Computed values

When Fe2Mn2Ni2Pt [C2/m] is calculated with DFT-PBEsol, the mean distance from the Mn site to its 12 nearest neighbours is 2.574 Å.